First-principles data

With PET-OMat-S (machine-learned potential), we obtain for trigonal HgPbSSe [#156] an elastic constant C11 of 46.42 GPa, an elastic constant C12 of 25.00 GPa, an elastic constant C13 of 20.48 GPa, an elastic constant C33 of 33.03 GPa and an elastic constant C44 of -7.31 GPa.
With PET-MAD-S 1.6 (machine-learned potential), we obtain for trigonal ZnGeSb [#164] an elastic constant C11 of 99.22 GPa, an elastic constant C12 of 40.12 GPa, an elastic constant C13 of 4.59 GPa, an elastic constant C33 of 52.10 GPa and an elastic constant C44 of -20.83 GPa.
Calculations on rhombohedral AlNaS2 [#166] with PBEsol+U (remark: doubtful: the cell is unstable against strain in DFT) yield an elastic constant C11 of 100.7 GPa, an elastic constant C12 of 28.72 GPa, an elastic constant C13 of 16.12 GPa, an elastic constant C33 of 176.2 GPa and an elastic constant C44 of -23.46 GPa.
With r²SCAN, we obtain for tetragonal TaScN2O [#99] (under an applied pressure of 10 GPa) an elastic constant C11 of 311.2 GPa, an elastic constant C12 of 114.3 GPa, an elastic constant C13 of 134.4 GPa, an elastic constant C33 of 138.6 GPa and an elastic constant C44 of -44.61 GPa.
With PET-OMAD-S (machine-learned potential), we obtain for cubic gold diantimonide [#225] an elastic constant C11 of 97.63 GPa, an elastic constant C12 of 76.38 GPa and an elastic constant C44 of -11.25 GPa.
Calculations on tetragonal Hg4Au [#87] with SevenNet-l3i5 (machine-learned potential) yield an elastic constant C11 of 20.79 GPa, an elastic constant C12 of 19.73 GPa, an elastic constant C13 of 3.15 GPa, an elastic constant C33 of 13.55 GPa and an elastic constant C44 of -3.85 GPa.
Calculations on rhombohedral Sn2SrBaBr12 [#166] with SevenNet-0 (machine-learned potential) (remark: doubtful: it relaxed to a cell whose proportions differ from the given one's by over 8%) yield an elastic constant C11 of 2.70 GPa, an elastic constant C12 of 1.00 GPa, an elastic constant C13 of 1.60 GPa, an elastic constant C33 of 32.35 GPa and an elastic constant C44 of 0.94 GPa.
With SevenNet-l3i5 (machine-learned potential), we obtain for MgIn7 [Fm-3m] an elastic constant C11 of 29.50 GPa, an elastic constant C12 of 29.51 GPa and an elastic constant C44 of -1.14 GPa.